Calculated properties

formula, case, theory, remark, result
bare (100) face of TiN, "reaction [C8H17S]* + Ru(tmm)(CO)3 → [C8H17S]Ru(tmm)(CO)2* + CO (Ru(tmm)(CO)3 = tricarbonyl(trimethylenemethane)ruthenium) at a full inhibitor layer of 1-octanethiol (bound by OctSH → C8H17S* + ½ H2; 5.6 per nm²), less one molecule per cell,, cell footprint 1.78 nm², gas pressure set to 10 Pa", transition-state theory on r2SCAN+rVV10, "not checked against measurements; from a constrained structure, not a true saddle; its electronic state is in doubt; the final products' energy is unknown; the reference layer relaxed to a lower form; with estimated vibrations", "log10(r_net / s⁻¹) per site at 150 °C, competing reactions neglected -36.2; log10(r_net / s⁻¹) per site at 250 °C, competing reactions neglected -29.7; log10(r_net / s⁻¹) per site at 350 °C, competing reactions neglected -25.3"
a-Si3N4 slab terminated by NH2 (4.3 nm⁻²) and NH (4.3 nm⁻²), "reaction N-H* + Ru(tmm)(CO)3 → N-Ru(CO)3(tmm·H)* (Ru(tmm)(CO)3 = tricarbonyl(trimethylenemethane)ruthenium) at a full inhibitor layer of octylphosphonic acid (bound by OctPO3H2 + NH2* → PC8H18O3* + NH3; 4.3 per nm²), less one molecule per cell,, cell footprint 1.16 nm², gas pressure set to 10 Pa", transition-state theory on ωB97M-V//r2SCAN+rVV10, "not checked against measurements; a lower path may exist; energies may be too low, as the slab itself rearranged; from a constrained structure, not a true saddle; its edge-sharing tetrahedra may be unusually reactive; one patch of a glass that a learned potential made; the final products' energy is unknown; the reference layer relaxed to a lower form; the slab has a lower form; with estimated vibrations", "log10(r_net / s⁻¹) per site at 150 °C, competing reactions neglected -63.3; log10(r_net / s⁻¹) per site at 250 °C, competing reactions neglected -51.3; log10(r_net / s⁻¹) per site at 350 °C, competing reactions neglected -43.1"
bare W(110), "reaction [C6H6N]* + MoCp2H2 → H* + [C6H6N]MoH(C5H5)2* (MoCp2H2 = bis(cyclopentadienyl)dihydridomolybdenum) at a full inhibitor layer of aniline (bound by aniline → C6H6N* + ½ H2; 2.7 per nm²), 1.48 nm² cell, gas at 10 Pa", transition-state theory on rev-vdW-DF2//r2SCAN+rVV10, "not checked against measurements; from a constrained structure, not a true saddle; the product can fall back, so it assumes a further step that takes 1 s; the true top may be higher; with estimated vibrations", "log10(r_net / s⁻¹) per site at 150 °C, competing reactions neglected -11.0; log10(r_net / s⁻¹) per site at 250 °C, competing reactions neglected -11.0; log10(r_net / s⁻¹) per site at 350 °C, competing reactions neglected -11.5"
wurtzite CoO(0001) with 5.7 bridging OH per nm² (a model of cobalt's native oxide), "reaction C6H11* + H2O → C6H12O + H* at a full inhibitor layer of 3-hexyne (bound by hexyne + H* → C6H11*; 2.8 per nm²), 1.40 nm² cell, gas at 10 Pa", transition-state theory on r2SCAN+rVV10, this method missed its lab check on layers' densities and losses; a higher saddle may lie on the way; a lower path may exist; includes a rearrangement of the surface; with estimated vibrations, "log10(r_net / s⁻¹) per site at 150 °C, competing reactions neglected -14.2; log10(r_net / s⁻¹) per site at 250 °C, competing reactions neglected -11.3; log10(r_net / s⁻¹) per site at 350 °C, competing reactions neglected -9.4; log10(r_net / s⁻¹) per site at 450 °C, competing reactions neglected -8.0"
"amorphous WO3 with 4.1 OH per nm² (a model of tungsten's native oxide), carrying the product of O-H* + Mo(NtBu)2(NMe2)2 → O-Mo(NtBu)2(NMe2)* + HNMe2", "reaction Mo(NtBu)2(NMe2)* + H2 → MoH(NtBu)(NHtBu)(NMe2)*, 1.46 nm² cell, gas at 10 Pa", transition-state theory on r2SCAN+rVV10, "not checked against measurements; one patch of a glass that a learned potential made; the precursor's own reaction is doubtful; the product can fall back, so it assumes a further step that takes 1 s; with estimated vibrations", "log10(r_net / s⁻¹) per site at 150 °C, competing reactions neglected -16.0; log10(r_net / s⁻¹) per site at 250 °C, competing reactions neglected -12.4; log10(r_net / s⁻¹) per site at 350 °C, competing reactions neglected -10.6; log10(r_net / s⁻¹) per site at 450 °C, competing reactions neglected -10.7"
amorphous Ta2O5 surface with an OH density of 4.7 nm⁻², "reaction MoCl5 → MoCl4* + Cl* at a full inhibitor layer of acetylacetone (enol) (bound by Hacac + OH* → C5H7O2* + H2O; 3.1 per nm²), cell footprint 1.27 nm², gas pressure set to 10 Pa", transition-state theory on HSE06-D3(BJ)//r2SCAN+rVV10, "not checked against measurements; a product has no bond to the surface, and might desorb; a surface atom is drawn up, over an unknown barrier; from a constrained structure, not a true saddle; one patch of a glass that a learned potential made; other bonds change too; the product can fall back, so it assumes a further step that takes 1 s; the slab has a lower form; with estimated vibrations", "log10(r_net / s⁻¹) per site at 550 °C, competing reactions neglected 2.5"
amorphous MoO3 with 4.1 OH per nm² (a model of molybdenum's native oxide), "reaction [C6H6N]* + Ru(tmm)(CO)3 → [C6H6N]Ru(tmm)(CO)2* + CO (Ru(tmm)(CO)3 = tricarbonyl(trimethylenemethane)ruthenium) at a full inhibitor layer of aniline (bound by aniline + OH* → C6H6N* + H2O; 2.7 per nm²), less one molecule per cell,, 1.46 nm² cell, gas at 10 Pa", transition-state theory on optB88-vdW//r2SCAN+rVV10, "not checked against measurements; a structure isn't fully relaxed; from a constrained structure, not a true saddle; one patch of a glass that a learned potential made; with estimated vibrations", "log10(r_net / s⁻¹) per site at 150 °C, competing reactions neglected -15.7; log10(r_net / s⁻¹) per site at 250 °C, competing reactions neglected -12.6; log10(r_net / s⁻¹) per site at 350 °C, competing reactions neglected -10.7"
amorphous Al2O3 surface with an OH density of 7.2 nm⁻², "reaction O-[C4H12NSi]* + MoO2(acac)2 → O-MoO(acac)2(O[C4H12NSi])* (MoO2(acac)2 = bis(acetylacetonato)dioxomolybdenum) at a full inhibitor layer of bis(dimethylamino)dimethylsilane (bound by SiMe2(NMe2)2 + H* → SiC4H12N* + C2H7N; 1.8 per nm²), cell footprint 1.11 nm², gas pressure set to 10 Pa", transition-state theory on rev-vdW-DF2//r2SCAN+rVV10, not checked against measurements; crowded by its periodic images; one patch of a glass that a learned potential made; the slab has a lower form; with estimated vibrations, "log10(r_net / s⁻¹) per site at 150 °C, competing reactions neglected -28.3; log10(r_net / s⁻¹) per site at 250 °C, competing reactions neglected -23.8; log10(r_net / s⁻¹) per site at 350 °C, competing reactions neglected -20.7"
bare Ru(10-10), "reaction Ru(EtCp)2 → C14H17Ru* + H* (by C-H scission; Ru(EtCp)2 = bis(ethylcyclopentadienyl)ruthenium), 0.92 nm² cell, gas at 10 Pa", transition-state theory on rev-vdW-DF2//r2SCAN+rVV10, this method missed its lab check on sticking probabilities; assumes that the H is carried off; crowded by its periodic images; its electronic state is in doubt; r2SCAN+rVV10's magnetism here may be an artefact; the adsorbed molecule has a nearly broken bond, "log10(r_net / s⁻¹) per site at 150 °C, competing reactions neglected 4.2; log10(r_net / s⁻¹) per site at 250 °C, competing reactions neglected 4.1; log10(r_net / s⁻¹) per site at 350 °C, competing reactions neglected 4.1; log10(r_net / s⁻¹) per site at 450 °C, competing reactions neglected 4.1"
amorphous HfO2 with 6.7 OH per nm², "reaction [C3H4F3S]* + HfCl4 → Cl* + [C3H4F3S]HfCl3 at a full inhibitor layer of CF3C2H4SH (bound by CF3C2H4SH + OH* → C3H4SF3* + H2O; 3.3 per nm²), less one molecule per cell,, 1.19 nm² cell, gas at 10 Pa", transition-state theory on ωB97M-V//r2SCAN+rVV10, "not checked against measurements; from a constrained structure, not a true saddle; in the adsorbed product the ligand only bridges to the surface; one patch of a glass that a learned potential made; the constraint may raise the top; the products lie above the transition state; with estimated vibrations", "log10(r_net / s⁻¹) per site at 150 °C, competing reactions neglected -8.8; log10(r_net / s⁻¹) per site at 250 °C, competing reactions neglected -3.6; log10(r_net / s⁻¹) per site at 350 °C, competing reactions neglected -0.8"
hydroxylated wz-ZnO(0001) slab with a bridging OH surface density of 5.6 nm⁻², "reaction Hf(NEtMe)4 → Hf(NEtMe)3* + NEtMe* (with further changes of bonds; Hf(NEtMe)4 = tetrakis(ethylmethylamido)hafnium), cell footprint 1.08 nm², gas pressure set to 10 Pa", transition-state theory on HSE06-D3(BJ)//r2SCAN+rVV10, r2SCAN+rVV10 missed its lab check on sticking probabilities; crowded by its periodic images; includes a rearrangement of the surface; other bonds change too; the polar slab has an unscreened field, "log10(r_net / s⁻¹) per site at 150 °C, competing reactions neglected 4.1; log10(r_net / s⁻¹) per site at 250 °C, competing reactions neglected 4.0; log10(r_net / s⁻¹) per site at 350 °C, competing reactions neglected 4.0; log10(r_net / s⁻¹) per site at 450 °C, competing reactions neglected 3.8"
bare Cu(111), "reaction Ru(tmm)(CO)3 → Ru(tmm)(CO)2* + CO* (Ru(tmm)(CO)3 = tricarbonyl(trimethylenemethane)ruthenium) at a full inhibitor layer of 1,3-dimethylimidazol-2-ylidene (bound by IMe → C5H7N2* + ½ H2; 3.4 per nm²), 1.48 nm² cell, gas at 10 Pa", transition-state theory on r2SCAN+rVV10, not checked against measurements; an unconfirmed saddle; with estimated vibrations, "log10(r_net / s⁻¹) per site at 150 °C, competing reactions neglected -16.6; log10(r_net / s⁻¹) per site at 250 °C, competing reactions neglected -13.6; log10(r_net / s⁻¹) per site at 350 °C, competing reactions neglected -11.7"
O-MoO2Br* product of O-H* + MoO2Br2 → O-MoO2Br* + HBr on hydroxylated monoclinic ZrO2(-111) with 4.5 bridging OH/nm², "reaction MoO2Br* + H2 → MoHOBr(OH)*, cell footprint 1.33 nm², gas pressure set to 10 Pa", transition-state theory on HSE06-D3(BJ)//r2SCAN+rVV10, "not checked against measurements; the product can fall back, so it assumes a further step that takes 1 s; with estimated vibrations", "log10(r_net / s⁻¹) per site at 150 °C, competing reactions neglected -15.7; log10(r_net / s⁻¹) per site at 250 °C, competing reactions neglected -14.1; log10(r_net / s⁻¹) per site at 350 °C, competing reactions neglected -13.7; log10(r_net / s⁻¹) per site at 450 °C, competing reactions neglected -13.4"
amorphous SiO2 surface with an OH density of 4.1 nm⁻², "reaction O-H* + TiBr4 → O-TiBr3* + HBr at a full inhibitor layer of (dimethylamino)trimethylsilane (bound by SiMe3(NMe2) + H* → SiC3H9* + C2H7N; 2.8 per nm²), less one molecule per cell,, cell footprint 1.45 nm², gas pressure set to 10 Pa", transition-state theory on rev-vdW-DF2//r2SCAN+rVV10, not checked against measurements; one patch of a glass that a learned potential made; the slab has a lower form; with estimated vibrations, "log10(r_net / s⁻¹) per site at 250 °C, competing reactions neglected -3.7; log10(r_net / s⁻¹) per site at 400 °C, competing reactions neglected -2.9; log10(r_net / s⁻¹) per site at 550 °C, competing reactions neglected -2.4"
bare Mo(110), "reaction Mo(CO)6 → Mo(CO)5* + CO* at a full inhibitor layer of N,N-dimethylaniline (bound by PhNMe2 → C8H10N* + ½ H2; 2.0 per nm²), less one molecule per cell,, 1.54 nm² cell, gas at 10 Pa", transition-state theory on r2SCAN+rVV10, "not checked against measurements; an unconfirmed saddle; the product can fall back, so it assumes a further step that takes 1 s; with estimated vibrations", "log10(r_net / s⁻¹) per site at 150 °C, competing reactions neglected 3.6; log10(r_net / s⁻¹) per site at 250 °C, competing reactions neglected 3.2; log10(r_net / s⁻¹) per site at 350 °C, competing reactions neglected 2.9"
"hydroxylated rutile SnO2(110), with 4.7 terminal OH and 4.7 bridging OH per nm²", "reaction C3H9OSi* + H* → C3H10OSi at a full inhibitor layer of (dimethylamino)trimethylsilane (bound by SiMe3(NMe2) + H* → SiC3H9* + C2H7N; 2.3 per nm²), 1.29 nm² cell", transition-state theory on HSE06-D3(BJ)//r2SCAN+rVV10, r2SCAN+rVV10 missed its lab check on layers' densities and losses; no saddle was found; sensitive to the slab's thickness, "log10(r_net / s⁻¹) per site at 150 °C, competing reactions neglected -10.4; log10(r_net / s⁻¹) per site at 250 °C, competing reactions neglected -4.8; log10(r_net / s⁻¹) per site at 350 °C, competing reactions neglected -1.0; log10(r_net / s⁻¹) per site at 450 °C, competing reactions neglected 1.7"